DFT results

Ta₂Pt₉Ag (space group P4/mmm, tetragonal), neutral V_Pt defect (site 1 of 4), 24-atom cell, from the pure elements | DFT (PBEsol) | E_form: 1.58 eV
Ba₂AuP (space group R3̄m, rhombohedral), neutral Baᵢ defect, 28-atom cell, from the pure elements | r2SCAN+D3(BJ)-ATM (remark: doubtful) | E_form: 0.94 eV
Zn₆S₃SeTe₂ (space group Cm, monoclinic), neutral V_Zn defect (site 6 of 6), 24-atom cell, from the pure elements | WC (remark: doubtful: it includes the strain energy of another functional's geometry) | E_form: 2.53 eV
CaMg₅Y₄ (space group P4/mmm, tetragonal), neutral Y_Mg defect (site 1 of 3), 40-atom cell, from the pure elements | r2SCAN+D3(BJ) (remark: doubtful: it includes the strain energy of another functional's geometry) | E_form: 0.88 eV
AgIn₂Ga₉ (space group P4/mmm, tetragonal), neutral V_In defect, 24-atom cell, from the pure elements | DFT (LDA) (remark: doubtful: it includes the strain energy of another functional's geometry) | E_form: 0.78 eV
Pd13Tl9 (space group P-3m1), neutral Tl vacancy (site 2 of 3), 44-atom cell, Tl-rich | SevenNet-0 (machine-learned potential) | E_form: 1.09 eV
GeSi₆C (space group Pmm2, orthorhombic), neutral V_Si defect (site 4 of 6), 32-atom cell, from the pure elements | DFT (LDA) (remark: doubtful: it includes the strain energy of another functional's geometry) | E_form: 2.79 eV
YInSe₃ (space group P3m1, trigonal), neutral Hᵢ defect, 35-atom cell, from the pure elements | DFT (LDA) (remark: doubtful: it includes the strain energy of another functional's geometry) | E_form: 0.70 eV
VMoPt₁₄ (space group P4/mmm, tetragonal), neutral vanadium-on-platinum antisite (site 5 of 5), 32-atom cell, from the pure elements | SevenNet-0 (machine-learned potential) | E_form: -1.57 eV
Ag₂Cu₇ (space group C2/m, monoclinic), neutral Nᵢ defect, 27-atom cell, Ag-rich | DFT (PBEsol) | E_form: 1.55 eV
Pt₂CuGa (space group I4/mmm, tetragonal), neutral Ga_Cu defect, 32-atom cell, from the pure elements | hybrid DFT (HSE06) (remark: doubtful: it includes the strain energy of another functional's geometry) | E_form: -0.69 eV
Pb₃Zn₂S₅ (space group C2/m, monoclinic), neutral Hᵢ defect, 30-atom cell, from the pure elements | DFT (r2SCAN) | E_form: 0.98 eV
YSc4AlN6 (space group Pm), neutral Y-on-Sc antisite (site 1 of 4), 24-atom cell, from the pure elements | vdW-DF-cx (remark: doubtful: it includes the strain energy of another functional's geometry) | E_form: 1.12 eV
Ti₅AuIn₄ (space group P4/mmm, tetragonal), neutral V_In defect (site 1 of 2), 40-atom cell, from the pure elements | SevenNet-l3i5 (machine-learned potential) | E_form: 2.04 eV
CdHg₃ZnS₅ (space group Cm, monoclinic), neutral Hgᵢ defect, 30-atom cell, from the pure elements | hybrid DFT (HSE06) (remark: doubtful: it includes the strain energy of another functional's geometry) | E_form: 1.93 eV
Mg₃Ga₂Si₃N₈ (space group P4̄, tetragonal), neutral V_Mg defect (site 2 of 2), 32-atom cell, from the pure elements | DFT (PBEsol) | E_form: 6.23 eV
B4PAs2Sb (space group Pmm2), neutral As-on-Sb antisite, 32-atom cell, from the pure elements | TPSS (remark: doubtful: it includes the strain energy of another functional's geometry) | E_form: -1.18 eV
Ge₁₅Si (space group P1, triclinic), neutral V_Ge defect (site 8 of 15), 32-atom cell, Ge-rich | DFT (PBEsol) (remark: doubtful) | E_form: 2.07 eV
LiMnSb (space group P4/nmm, tetragonal), neutral Mn_Sb defect, 24-atom cell, from the pure elements | PET-OMat-S (machine-learned potential) | E_form: 3.11 eV
ScMnGe (space group P31m), neutral Sc-on-Mn antisite, 27-atom cell, from the pure elements | hybrid DFT (HSE06) (remark: doubtful: it includes the strain energy of another functional's geometry) | E_form: -0.19 eV
YCuIn₅ (space group P4/mmm, tetragonal), neutral V_Y defect, 28-atom cell, from the pure elements | DFT (PBEsol) (remark: doubtful) | E_form: 2.17 eV
MgHf₄Zr₅ (space group P4/mmm, tetragonal), neutral V_Hf defect (site 2 of 2), 40-atom cell, from the pure elements | DFT (r2SCAN) | E_form: 2.24 eV
BaAg₂Al₂ (space group I4/mmm, tetragonal), neutral V_Ag defect, 25-atom cell, from the pure elements | DFT (PBEsol) | E_form: 0.98 eV
Ti₃W (space group Cmcm, orthorhombic), neutral V_W defect, 32-atom cell, W-rich | DFT (r2SCAN) | E_form: 1.36 eV
IrPt₂S₆ (space group C2/m, monoclinic), neutral V_Pt defect, 27-atom cell, from the pure elements | HSE06+D3(BJ) (remark: doubtful: it includes the strain energy of another functional's geometry) | E_form: 3.62 eV
BaPd₂Ge (space group P6₃/mmc, hexagonal), neutral V_Pd defect, 32-atom cell, from the pure elements | r2SCAN+SOC (remark: doubtful: it includes the strain energy of another functional's geometry) | E_form: 0.92 eV
CaLaInSn (space group F4̄3m, cubic), neutral Sn_Ca defect, 32-atom cell, from the pure elements | DFT (r2SCAN) (remark: doubtful) | E_form: 1.13 eV
Sr₂Cu₃Al₆ (space group P31m, trigonal), neutral Al_Cu defect, 33-atom cell, from the pure elements | hybrid DFT (HSE06) (remark: doubtful: it includes the strain energy of another functional's geometry) | E_form: 0.05 eV
Sc₃In₂Al₃N₈ (space group P3m1, trigonal), neutral V_N defect (next to 3 Al and 1 In), 48-atom cell, from the pure elements | MACE-MPA-0 (machine-learned potential) | E_form: 3.25 eV
RbScTe₂ (space group P6₃/mmc, hexagonal), neutral V_Rb defect, 32-atom cell, from the pure elements | TM (remark: doubtful: it includes the strain energy of another functional's geometry) | E_form: 2.36 eV
In₂Al₄PSb₅ (space group P1, triclinic), neutral In_Al defect (site 4 of 4), 24-atom cell, from the pure elements | BEEF-vdW (remark: doubtful: it includes the strain energy of another functional's geometry) | E_form: 0.52 eV
Ca2Pd3Zn (space group R-3m), neutral Pd-on-Zn antisite, 24-atom cell, from the pure elements | LAK (remark: doubtful: it includes the strain energy of another functional's geometry) | E_form: 0.09 eV